r2SCAN-D4//rev-vdW-DF2 run on sublimation 1/2 Ga2(NHtBu)2Cl4(s) → GaC4Cl2H10N(g), molecular crystal, sp. gr. P21/c, Z(primitive) = 2 (remark: the same calculation in rev-vdW-DF2 missed its lab check on differences between like compounds) finished: ΔE_sub (static, no vibrations) = 182.5 kJ mol⁻¹, enthalpy of sublimation at 298 K = 175.7 kJ mol⁻¹
PBEsol on r2SCAN+rVV10 geometries run on rutile-type TiO2 with 2 substitutional Al on the Ti sublattice and 1 vacancy on the O sublattice per 16-formula-unit cell, (001) film, biaxial strain ε = +1%, minimum-energy configuration among those sampled, Cm space group, ideal rutile coordinates with a ≤ b (remark: not checked against measurements; the rutile cell can't hold a distortion that may lower it) finished: average oxygen Born charge along a = -2.69 e, ⟨Z*bb⟩ of O = -2.69 e, mean cc component of the Born effective charge tensor of O = -3.44 e
HSE06 on r2SCAN geometries run on amorphous indium gallium oxide with an atomic In:Ga ratio of 1:2, Ga atom (bonded to 5 O; to 4 O without the defect; 2.71 Å from the defect) at interstitial H (charge +1; as a hydroxyl; nearest metals Ga at 2.3 Å, In at 2.5 Å, In at 2.5 Å, Ga at 2.7 Å and Ga at 2.9 Å) (remark: such values missed their lab check; a learned potential made the glass) finished: quadrupole interaction constant C_Q of the ⁷¹Ga nucleus = -19.1 MHz
HSE06-D3//r2SCAN+rVV10 run on HfCl4 adsorbed on hydroxylated monoclinic HfO2(-111), with 2.3 terminal OH and 2.3 bridging OH per nm², coverage 0.76 per nm², reacted: split into HfCl3 (on Hf and O) and Cl (on Hf), 1 Hf-Cl bond opened (remark: not checked against measurements; other products may be lower) finished: E_ads for reactive adsorption from the gas phase (negative if exothermic) = -3.46 eV
r2SCAN+rVV10//rev-vdW-DF2 run on the reaction AlH2* + CuCl* → AlH2Cl* + Cu* on Cu(111) (remark: the same calculation in rev-vdW-DF2 missed its lab check; the saddle is only one stage's, and another may be higher; a lower minimum lies just before the saddle; DFT didn't follow the whole path; the top lies below the separated reactants or products) finished: transition-state energy relative to the separately adsorbed reactants = -0.07 eV
scalar-relativistic r2SCAN run on an isolated pair of neutral P and La atoms, lowest electronic state found, spin-unrestricted finished: net number of unpaired spins at a separation of 1.3 Å = 2, net number of unpaired spins at a separation of 1.4 Å = 2, net number of unpaired spins at a separation of 1.8 Å = 0.00, net number of unpaired spins at a separation of 2 Å = 0.00, net number of unpaired spins at a separation of 2.2 Å = 0.00
PBEsol on HSE06 geometries run on alpha-Al2O3 (R-3c), Ge on Al's site next to a vacancy of O, charge -2, spin 1/2, about C1 symmetry, nucleus: Al with 5 O at 1.87 to 2.05 Å, 2.34 Å from the atom with the most spin finished: ²⁷Al CQ = -15.2 MHz, N↑ − N↓ in the atom's Voronoi cell = 0.044 electrons
DFT (r2SCAN) run on the (21-31) twin boundary in hcp Ru finished: largest cavity radius, center to nearest nucleus = 2.09 Å
LAK on r2SCAN geometries run on a-In–Ga–Zn–O with cation ratio In:Ga:Zn = 1:1:2, In atom (neighbours O at 2.06, 2.08, 2.14 and 2.26 Å; nearest metal Zn at 2.99 Å; 3.03 Å from the defect) with the most spin in its sphere at an O vacancy holding one H (charge 0; as H on metal; the missing O was bonded to 1 In and 2 Zn; nearest metals Zn at 1.8 Å, Zn at 2.2 Å, Zn at 2.8 Å, In at 3.0 Å and Zn at 3.3 Å) (remark: not checked against measurements; a learned potential made the glass; it may ionize in a larger cell; the isotropic part lacks core polarization; this form is never the stable one in HSE06) finished: Fermi contact term for ¹¹⁵In = 2592 MHz, principal hyperfine parameter Aii of ¹¹⁵In (smallest in magnitude) = 2518 MHz, principal ¹¹⁵In hyperfine coupling constant of intermediate magnitude = 2519 MHz, A_max(¹¹⁵In) (hyperfine principal value of largest magnitude) = 2739 MHz
ωB97M-V/SMD//B3LYP-D4 with no outer waters and a literature proton hydration energy run on loss of H⁺ from the neutral complex [Hf(C6H4O2)(OH)2(H2O)2] to give [Hf(C6H4O2)(OH)3(H2O)]⁻ in water, ligand, in any protonation state: catecholate (remark: this method missed its lab check; the method's mean absolute error on like measurements is 4.1 log units) finished: acid dissociation constant (pKa) at 25 °C = 3.8, ΔG° of reaction at 25 °C = 21.6 kJ mol⁻¹
optB88-vdW//rev-vdW-DF2 run on Ti(C2H4)CpCl2 adsorbed on Al-terminated γ-TiAl(110) (remark: the same calculation in rev-vdW-DF2 missed its lab check) finished: formation energy ΔEf with respect to solid titanium and gaseous CH4, HCl and H2 = 3.01 eV
binary-encounter-Bethe (BEB) theory on Hartree-Fock orbitals with an ωB97M-V threshold run on gaseous SOF, name: fluorooxosulfur (remark: not checked against measurements) finished: total electron-impact ionization cross section at 12 eV = 0.109 Å², total electron-impact ionization cross section at 15 eV = 0.316 Å², total electron-impact ionization cross section at 20 eV = 0.967 Å², total electron-impact ionization cross section at 30 eV = 2.48 Å², total electron-impact ionization cross section at 50 eV = 4.07 Å², total electron-impact ionization cross section at 70 eV = 4.68 Å²
scalar-relativistic PBE0 run on an isolated pair of neutral O and Kr atoms, lowest electronic state found, head-on collision, by centre-of-mass energy (remark: not checked against measurements) finished: minimum approach distance at an energy of 1 eV = 2.047 Å, minimum approach distance at an energy of 3 eV = 1.482 Å, minimum approach distance at an energy of 10 eV = 1.259 Å, minimum approach distance at an energy of 30 eV = 1.063 Å, minimum approach distance at an energy of 100 eV = 0.844 Å, minimum approach distance at an energy of 300 eV = 0.634 Å
r2SCAN+rVV10 run on clean molybdenum (110) surface, reaction Ru(tmm)(CO)3 → C7H5O3Ru* + H* (by C-H scission; Ru(tmm)(CO)3 = tricarbonyl(trimethylenemethane)ruthenium) at a full inhibitor layer of (dimethylamino)trimethylsilane (bound by SiMe3(NMe2) → SiC5H14N* + ½ H2; 2.0 per nm²), supercell area of 1.54 nm² finished: dTS(C–H), reacting atoms = 1.60 Å, dTS(H–Mo), reacting atoms = 1.79 Å, dTS(C–Mo), reacting atoms = 2.41 Å
scalar-relativistic r2SCAN run on free pair of neutral gallium and barium atoms, different orbitals for different spins, lowest state found finished: expectation value of the S² operator with the atoms 0.3 Å apart = 0.75, expectation value of the S² operator with the atoms 0.35 Å apart = 0.75, expectation value of the S² operator with the atoms 0.4 Å apart = 0.75, expectation value of the S² operator with the atoms 0.45 Å apart = 3.75, expectation value of the S² operator with the atoms 0.5 Å apart = 3.76, expectation value of the S² operator with the atoms 0.6 Å apart = 8.75
PBE0-D3(BJ)//ωB97X-D3(BJ) run on gas-phase ion-pair formation e⁻ + AlMe2(NHtBu) → AlMe(NHtBu)⁺ + CH3⁻ + e⁻ (remark: not checked against measurements) finished: thermodynamic threshold (T = 0 K) = 9.33 eV
CCSD(T)//ωB97X-D3(BJ) run on gas-phase electron-impact dissociative ionization MoClBr + e⁻ → Br⁺ + MoCl + 2e⁻ (remark: not checked against measurements) finished: thermodynamic threshold (T = 0 K) = 14.99 eV
ωB97M-V/SMD//B3LYP-D4 run on aqueous cleavage of the Sn-O bond of Sn(OH)3-OSn(OH)3 (a cluster model of SnO2) by oxalic acid, with 3 extra explicit water molecules and 1 M etchant, route where the new group first attaches to the metal (remark: this method missed its lab check; no saddle was found, so a constrained structure stands in for it; includes the metal's uptake of water; the metal may hold too few waters; forms with a further bridge, which can be much lower, were left out) finished: electronic energy of TS4 (Sn–O bond cleavage) relative to the separated reactants = -185.9 kJ mol⁻¹
B3LYP-D4/C-PCM with no outer waters run on monoanion [Sb(C2O4)(OH)2]⁻ in water solution, seesaw, singlet, ligand bound by 2 carboxyl O; ligand, in any protonation state: oxalate finished: Sb–O(carboxy) bond length, shortest = 2.138 Å, maximum Sb–O(carboxyl) bond distance = 2.378 Å, shortest Sb–O(hydroxide) distance = 2.016 Å, maximum Sb–OH bond distance = 2.051 Å
BEEF-vdW on rescaled rev-vdW-DF2 geometries run on O substituting for one Ti atom at a depth of 1.3 Å in Al-terminated Al3Ti(110), oxygen relaxes away from the ideal site (remark: the same calculation in rev-vdW-DF2 missed its lab check on pure metals; metastable, as the impurity lies lower away from the site) finished: E_sub (O from H2O(g) − H2(g), Ti to Ti(s)) = 0.83 eV, seg. energy (ref. like site at depth 4.0 Å, negative favors this site) = -0.69 eV
CCSD(T)//ωB97X-D3(BJ) run on the gas-phase dissociative ionization e⁻ + CHClBrI → CHBrI + Cl⁺ + 2 e⁻ finished: thermodynamic threshold (T = 0 K) = 16.01 eV
DFT-PBEsol run on coherently strained W film on a MoS2 monolayer (remark: the same calculation in r2SCAN+rVV10 missed its lab check on wetting) finished: ΔE per atom for adding monolayer 1 from unstrained bulk metal (< 0 for wetting) = 3.05 eV, formation energy per atom of monolayer 2 relative to the unstrained bulk metal = 0.05 eV, formation energy per atom of monolayer 3 relative to the unstrained bulk metal = 0.65 eV, surface energy change Δγ at 1 ML, with the film metal referenced to its bulk = 5.72 J m-2, first-layer binding energy per atom with respect to isolated gas-phase atoms (positive if bound) = 6.09 eV
DFT (r2SCAN) run on near-interface O vacancy in interface model 2 of SiO2 on Si(001), 0.3 Å into the amorphous SiO2 from interface 1, total charge 0, reaction: Si-Si + H2O → Si-OH + H-Si (remark: one path at one site in one model; the bonds that change differ from those named; only H's modes are counted, with one too many at the saddle; not checked against measurements) finished: zero-point energy correction to the forward activation energy, with hydrogen = -0.024 eV, ΔE_ZPE‡ (forward, D) = -0.017 eV, zero-point vibrational energy correction to the reverse activation barrier, ordinary hydrogen (¹H) = 0.079 eV, zero-point contribution to the barrier of the back reaction with deuterium = 0.056 eV, zero-point vibrational energy (ZPVE) correction to the energy of reaction, with H = -0.103 eV, ZPE correction to the reaction energy (D) = -0.073 eV
RPBE//rev-vdW-DF2 run on SiCl2F2* ⟶ SiCl2F* + F* at the Si-terminated (011) facet of IrSi (lattice constants b < a < c) (remark: further bonds break past the saddle) finished: transition-state energy relative to the gas-phase reactant = 1.29 eV